Calculated properties

Calculations on La2Cu2O5 (space group Pbam) with DFT-r2SCAN yield an electron mass (along a) of 1.1 m_e, an electron mass (along c) of 1.8 m_e and an electron mass (along b) of 3.1 m_e.
Calculations on C6H6 (space group Pbca) with r2SCAN+rVV10 yield an electron mass (along a) of 1.9 m_e, an electron mass (along c) of 2.1 m_e and an electron mass (along b) of 2.5 m_e.
Calculations on Ba2Ag2CuZnF14 (space group C2/c) with DFT-r2SCAN yield an electron mass (along b) of 41 m_e and an electron mass (at 3° from the normal to the bc plane) of 45 m_e.
Calculations on TaTeBr9 (space group P21/m) with r2SCAN+rVV10 yield an electron mass (at 10° from [101]) of 1.1 m_e, an electron mass (at 13° from [10−1]) of 2.5 m_e and an electron mass (along b) of 5.5 m_e.
With r2SCAN+rVV10, we obtain for NaUCl6 (space group C2/m, monoclinic) an electron mass (at 16° from [101]) of 4.3 m_e, an electron mass (along b) of 13 m_e and an electron mass (at 15° from [10−1]) of 16 m_e.
Calculations on AsPO4 (space group P2_1/m, monoclinic) with r2SCAN+rVV10 yield an electron mass (at 9° from [101]) of 0.96 m_e, an electron mass (at 15° from [10−1]) of 2.6 m_e and an electron mass (along b) of 3.6 m_e.
Calculations on Mg2VNi3Sb3 (space group Cc) with DFT-r2SCAN yield an electron mass (at 2° from [101]) of 2.3 m_e, an electron mass (along b) of 2.5 m_e and an electron mass (at 2° from [10−1]) of 2.6 m_e.
Calculations on GdScO2 (space group R-3m, rhombohedral) with DFT-r2SCAN yield an electron mass (in the ab plane) of 0.82 m_e and an electron mass (along c) of 32 m_e.
Calculations on NaGeBr3 (space group R3c, rhombohedral) with r2SCAN+rVV10 yield an electron mass (in the ab plane) of 0.72 m_e and an electron mass (along c) of 0.61 m_e.
With r2SCAN+rVV10, we obtain for C30H28N2O4S4 (space group P-1, triclinic) an electron mass (at 20° from b) of 1.5 m_e and an electron mass (at 20° from the normal to the bc plane) of 4.2 m_e.
When Ag2S (β) is measured, the electron mass is 0.23 m_e. Calculations on silver sulphide (space group P4/nmm, tetragonal) with DFT-r2SCAN yield an electron mass (in the ab plane) of 0.15 m_e and an electron mass (along c) of 0.89 m_e.
Calculations on Mg2PaNpO8 (space group Cmmm, orthorhombic) with DFT-r2SCAN yield an electron mass (along b) of 22 m_e and an electron mass (along a) of 44 m_e.
Calculations on NaZn4AsP2 (space group R-3m, rhombohedral) with DFT-r2SCAN yield an electron mass (in the ab plane) of 0.25 m_e and an electron mass (along c) of 0.33 m_e.
Calculations on Tl2PuSbSe4 (space group P2/m, monoclinic) with r2SCAN+rVV10 yield an electron mass (along b) of 0.19 m_e, an electron mass (at 4° from [101]) of 0.20 m_e and an electron mass (at 9° from [10−1]) of 1.6 m_e.
With DFT-r2SCAN, we obtain for SrRu2O6 (space group P6_3/mcm, hexagonal) an electron mass (in the ab plane) of 16 m_e and an electron mass (along c) of 1.9 m_e.
Calculations on RhPSe (space group P21/c) with DFT-r2SCAN yield an electron mass (along b) of 0.44 m_e, an electron mass (along a) of 0.54 m_e and an electron mass (normal to the ab plane) of 0.90 m_e.
With DFT-r2SCAN, we obtain for Li3GeF7 (space group Cm, monoclinic) an electron mass (along b) of 0.83 m_e, an electron mass (at 2° from the normal to the ab plane) of 0.90 m_e and an electron mass (at 2° from a) of 0.93 m_e.
With r2SCAN+rVV10, we obtain for Ba4Si3Br2 (space group P2_1/c, monoclinic) an electron mass (along c) of 0.98 m_e, an electron mass (along b) of 10 m_e and an electron mass (normal to the bc plane) of 25 m_e.
With DFT-r2SCAN, we obtain for Cu6TaVS8 (space group P-4m2, tetragonal) an electron mass (in the ab plane) of 2.1 m_e and an electron mass (along c) of 2.0 m_e.
Calculations on BaSr(SeO4)2 (space group R-3, rhombohedral) with DFT-r2SCAN yield an electron mass (in the ab plane) of 0.55 m_e and an electron mass (along c) of 0.60 m_e.
With DFT-r2SCAN, we obtain for Eu2BiVO6 (space group Cmc2_1, orthorhombic) an electron mass (along c) of 7.3 m_e, an electron mass (along a) of 16 m_e and an electron mass (along b) of 22 m_e.
With r2SCAN+rVV10, we obtain for K3Pm2TbTe6 (space group C2/m, monoclinic) an electron mass (along b) of 0.41 m_e, an electron mass (along a) of 0.41 m_e and an electron mass (normal to the ab plane) of 0.72 m_e.
Calculations on KLiHg2Cl6 (space group R-3) with r2SCAN+rVV10 yield an electron mass (in the ab plane) of 0.55 m_e and an electron mass (along c) of 0.98 m_e.
With r2SCAN+rVV10, we obtain for C8H8INO4S (space group P-1, triclinic) an electron mass (at 24° from a) of 3.9 m_e, an electron mass (at 13° from [110]) of 11 m_e and an electron mass (at 4° from c) of 33 m_e.
With r2SCAN+U, we obtain for ScSnMoO6 (space group P4_2nm, tetragonal) an electron mass (in the ab plane) of 5.1 m_e and an electron mass (along c) of 25 m_e.
With r2SCAN+rVV10, we obtain for Cs3La3HfS8 (space group R-3m) an electron mass (in the ab plane) of 0.53 m_e and an electron mass (along c) of 1.2 m_e.
With DFT-r2SCAN, we obtain for Er2WO6 (space group P2/c, monoclinic) an electron mass (at 14° from a) of 3.2 m_e, an electron mass (at 14° from the normal to the ab plane) of 6.2 m_e and an electron mass (along b) of 8.7 m_e.
Calculations on C8H13CdCl2N5O4 (space group P-1) with r2SCAN+rVV10 yield an electron mass (at 5° from b) of 6.7 m_e and an electron mass (at 16° from the normal to the bc plane) of 16 m_e.
Calculations on C32H26Mn2N4O10 (space group P-1, triclinic) with r2SCAN+rVV10 yield an electron mass (along [1−10]) of 2.0 m_e and an electron mass (at 17° from [110]) of 7.8 m_e.
With r2SCAN+rVV10, we obtain for C12H14N2O5 (space group P-1, triclinic) an electron mass (at 2° from [110]) of 3.8 m_e and an electron mass (at 6° from [1−10]) of 46 m_e.
With DFT-r2SCAN, we obtain for CaAg(SeO3)2 (space group C2/c, monoclinic) an electron mass (at 14° from c) of 8.8 m_e, an electron mass (along b) of 17 m_e and an electron mass (at 14° from the normal to the bc plane) of 32 m_e.
Calculations on magnesium bromide chloride (space group P2_1/m, monoclinic) with r2SCAN+rVV10 yield an electron mass (along b) of 0.32 m_e, an electron mass (along a) of 0.32 m_e and an electron mass (normal to the ab plane) of 0.40 m_e.